Computed values

Calculations on an In atom (neighbours O at 2.14, 2.14, 2.17, 2.22, 2.24 and 2.32 Å; nearest metal Zn at 3.09 Å; 4.32 Å from the defect) at an O vacancy holding one H (charge 0; as H on metal; the missing O was bonded to 3 In; nearest metals In at 2.3 Å, In at 2.3 Å, In at 3.0 Å, Zn at 3.2 Å and Ga at 3.2 Å) in a-InGaZnO₄ (low density, 4.75 g/cc) with HSE06 on r2SCAN geometries (remark: a learned potential made the glass; this form is never the stable one in HSE06) yield a s-projected atomic spin population (PAW sphere) of 0.001 electrons, a p-projected spin density integrated over the atomic PAW sphere of 0.000 electrons and an atomic d spin population ρ_d within the PAW radius of 0.000 electrons.
With LAK + Landauer transport, we obtain for Mg at the Σ17 (530)[001] symmetric tilt grain boundary in bcc Mo (substituting for Mo, 3.46 solute atoms per nm²) (remark: the same calculation in r2SCAN missed its lab check on pure metals' clean boundaries; may not be converged) a solute-induced increase in specific grain boundary resistance of 0.213 fΩ m², an AR of 1.15 fΩ m², an average electron reflection coefficient of 57.1 % and an areal Landauer conductance of 0.4963 ×10¹⁵ S/m².
With HSE06 on r2SCAN geometries, we obtain for an O atom (bonded to 2 In and 1 Zn at 1.97 to 2.13 Å) in amorphous In-Ga-Zn oxide (In:Ga:Zn = 2:1:3) (defect-free, quenched sample 6) (remark: such values missed their lab check; a learned potential made the glass) a ¹⁷O QCC (C_Q) of 5.98 MHz.
Calculations on the reaction La-O + H2 → La-H + H-O of one molecule with one La-O bond in non-crystalline LaAlO₃ (mean over 3 typical bonds) with PBE0-D3(BJ) on r2SCAN+rVV10 geometries (remark: barely checked against measurements; a learned potential made the glass; probably about 0.2 eV too low, to judge by coupled cluster on molecules; the search is unsure in glasses with a metal; at some sites the attacked bond doesn't fully break; at some sites it includes a lasting rearrangement of the glass) yield an energy of the activated complex relative to the free gas and the bare glass of 1.79 eV.
Calculations on an Al–Al defect pair (Al_Sn–Al_Sn) in tetragonal rutile SnO₂ (in its lowest form at each charge) with r2SCAN (remark: the supercell may bias an open shell's anisotropy; not checked against measurements) yield a P_min (q = -1, E_F at VBM), lowest principal value of the elastic dipole tensor P_ij (P > 0 for expansion) of -27.1 eV, an elastic dipole tensor, middle principal component, q = -1, E_F at VBM, positive if the defect expands the lattice of -20.4 eV and a largest principal value of the elastic dipole tensor in charge state -1 with the Fermi level at the VBM (positive for lattice expansion) of -14.6 eV.
With transition-state theory on r2SCAN+rVV10, we obtain for the reaction La-O-H* + SiCl4 → La-O-SiCl3* + HCl (next cycle's ligand exchange; following O-H* + LaCp3 → O-La(C5H5)2* + CpH and then O-La(C5H5)2* + H2O → O-La(C5H5)(OH)* + CpH and then O-La(C5H5)(OH)* + H2O → O-La(OH)2* + CpH; the grafted La is bonded to two O and two OH of the surface) on hydroxylated α-cristobalite SiO₂(101) (single silanols, 4.9 OH/nm²) (1.63 nm² cell) (remark: this method missed its lab check on barriers; a lower path may exist; the starting surface has a lower form) a common logarithm of the barrier-crossing rate constant in s⁻¹, starting from an intermediate, T = 100 °C of 6.3, a common logarithm of the barrier-crossing rate constant in s⁻¹, starting from an intermediate, T = 200 °C of 7.7, a common logarithm of the barrier-crossing rate constant in s⁻¹, starting from an intermediate, T = 300 °C of 8.6 and a common logarithm of the barrier-crossing rate constant in s⁻¹, starting from an intermediate, T = 400 °C of 9.2.
Calculations on NH₃-assisted hydrolysis of the Ta–O bond in the Ta₂O₅ cluster model TaO(OH)₂-OTaO(OH)₂ in aqueous solution (3 further explicit waters, etchant at 1 mol/L, hydrolysis) with r2SCAN-D4/SMD//B3LYP-D4 (remark: this method missed its lab check; no saddle was found, so a constrained structure stands in for it; includes the metal's uptake of water; the metal may hold too few waters; forms with a further bridge, which can be much lower, were left out) yield a ΔG(separated reactants → TS) at 25 °C for Ta–O rupture of -60.7 kJ/mol.
With TASK on r2SCAN geometries, we obtain for BP (F-43m) at 3.12% Be occupancy of the B site (1.3×10²¹ Be atoms per cm³) (periodic array of neutral dopants, at the undoped r2SCAN lattice, no spin-orbit coupling) (remark: not checked against measurements) an impurity potential seen by holes 0.43 eV from E_V at a crystal momentum transfer of 0.69 Å⁻¹ (rms matrix element × V_cell) of 62 eV Å³.
Calculations on the dissociation of adsorbed CH₃CH(CH₃)OH into CH₃CH(CH₃)O* and H* on Ru(0001) bearing 1.3 1,5-cyclooctadiene per nm² (1.59 nm² cell, cod: 1,5-cyclooctadiene) with harmonic transition-state theory on RPBE//rev-vdW-DF2 (remark: may be too fast, as any rise to the separated fragments isn't counted; the reactant is unbound in this method, so this means little) yield a log10 k_fwd (s⁻¹) at 200 °C of 7.9, a log10 k_fwd (s⁻¹) at 300 °C of 8.8 and a log10 k_fwd (s⁻¹) at 400 °C of 9.4.
Calculations on S on Si's site with added H near the interface of pseudomorphic Si0.75Ge0.25 on Si(001) (3.4 Å into the Si from interface 1) with r2SCAN (remark: one site in one model; not checked against measurements) yield a binding energy (positive if bound) relative to interstitial H 6.8 Å into the Si (Fermi level at the VBM of Si0.75Ge0.25) of 1.50 eV, a binding energy (positive if bound) relative to interstitial H 6.8 Å into the Si (Fermi level at mid-gap of Si0.75Ge0.25) of 1.78 eV and a binding energy (positive if bound) relative to interstitial H 6.8 Å into the Si (Fermi level at the CBM of Si0.75Ge0.25) of 1.42 eV.
Calculations on a Zn atom (bonded to 3 O and 1 H; to 3 O without the defect; 1.69 Å from the defect) at an O vacancy holding two H (charge +2; as one H on metal and a hydroxyl; the missing O was bonded to 2 Ga and 1 Zn; nearest metals Zn at 1.7 Å, Ga at 1.8 Å, Ga at 3.0 Å, Ga at 3.1 Å and Ga at 3.6 Å) in amorphous Ga-Zn oxide (Ga:Zn = 1:1) with r2SCAN (remark: such values missed their lab check; a learned potential made the glass; includes a lasting rearrangement of the glass) yield a ⁶⁷Zn quadrupolar coupling constant C_Q of -30.8 MHz and an EFG asymmetry parameter η of 0.54.
Calculations on the gas-phase protolysis YCp3 + CH3OH → Y(CH3O)Cp2 + CpH with transition-state theory with Eckart tunneling on PW6B95-D3(BJ)//ωB97X-D3(BJ) (remark: the same calculation in ωB97M-V missed its lab check on rates) yield a log₁₀ of the second-order rate constant (cm³ molecule⁻¹ s⁻¹) in the infinite-pressure limit at 100 °C of -16.1, a log₁₀ of the second-order rate constant (cm³ molecule⁻¹ s⁻¹) in the infinite-pressure limit at 200 °C of -15.6, a log₁₀ of the second-order rate constant (cm³ molecule⁻¹ s⁻¹) in the infinite-pressure limit at 300 °C of -15.3 and a log₁₀ of the second-order rate constant (cm³ molecule⁻¹ s⁻¹) in the infinite-pressure limit at 400 °C of -15.0.
Calculations on the aqueous conversion of [Sn(HSO4)(H2O)4]⁺ (roughly square pyramidal, singlet, ligand bound by 1 sulfuryl O, protonated at sulfuryl O) to [Sn(HSO4)(H2O)3]⁺ (seesaw, singlet, ligand bound by 1 sulfuryl O, protonated at sulfuryl O) (balanced by liquid water; ligand, in any protonation state: sulfate) with r2SCAN-D4/SMD//B3LYP-D4 with no outer waters (remark: not checked against measurements) yield a standard Gibbs energy change at 25 °C of -6.3 kJ/mol.
With DD-r2SCAN, we obtain for a Mn–H defect pair (Mn_Ga–Hᵢ) in GaN (net spin 4 μB at charge +1 and 5 μB at charge 0) (remark: such values missed their lab check) a photoluminescence linewidth at 0 K for recombination of a conduction-band electron with the defect in charge state +1 of 0.47 eV and an emission FWHM at 0 K for hole capture in charge state 0 of 0.40 eV.
With r2SCAN, we obtain for CoAl in Pm3̄m (under a constant hydrostatic tension of 2 GPa, in shear on (110) along [001], other stresses relaxed, stress and strain counted from the hydrostatic state) (remark: run without spin, though a magnetic state lies lower at the highest stress) a volumetric strain at a shear strain of 21% of 3.2 %, a volumetric strain at a shear strain of 24.5% of 4.2 %, a volumetric strain at a shear strain of 28% of 5.2 %, a volumetric strain at a shear strain of 31.5% of 6.3 % and a volumetric strain at a shear strain of 35% of 7.4 %.
With r2SCAN, we obtain for an O atom (bonded to 4 Zn at 1.92 to 1.99 Å) in a-In-Zn-O (cation ratio In:Zn = 1:5) (defect-free, quenched sample 5) (remark: such values missed their lab check; a learned potential made the glass) a ¹⁷O QCC (C_Q) of -1.41 MHz and an EFG asymmetry parameter η of 0.46.